Simulation summary

HgIn₄Se₃ (#1), no spin / r²SCAN+rVV10 / atomic volume 28.3 Å^3/atom
Bi8In4Nb3TcO28 (P1) / r²SCAN / atomic volume 14.4 Å^3/atom
Ca₃Ga₃O₁₄SbSi₂ (#150) / r²SCAN / atomic volume 12.3 Å^3/atom
Hf₃In₂Tc (#123) / r²SCAN / atomic volume 20.3 Å^3/atom
GaVMoO7 (P-1) / r²SCAN+U / atomic volume 14.0 Å^3/atom
Li3Ag7Sn2 (Fmmm) / r²SCAN / atomic volume 17.6 Å^3/atom
HfNTi (#65) / r²SCAN / atomic volume 13.8 Å^3/atom
BaMg3Ga (P21/m) / r²SCAN / atomic volume 27.8 Å^3/atom
Ag₂CdGeSe₄ (#82) / r²SCAN+rVV10 / atomic volume 26.0 Å^3/atom
GaNi₂O₄ (#227) / r²SCAN / atomic volume 9.8 Å^3/atom
FeMo₂O₈Tl (#147) / r²SCAN+U+rVV10 / atomic volume 15.8 Å^3/atom
BiMg₂O₄ (#12) / r²SCAN / atomic volume 12.9 Å^3/atom
LaTe₃ (#63) / vdW-DF-cx / atomic volume 31.4 Å^3/atom
K3Pt4In4 (I-43m) / r²SCAN / atomic volume 25.7 Å^3/atom
MgN₂Ti (#166) / HSE06 / atomic volume 9.7 Å^3/atom
Mo₂N₆Pr₃ (#71), no spin / r²SCAN / atomic volume 14.3 Å^3/atom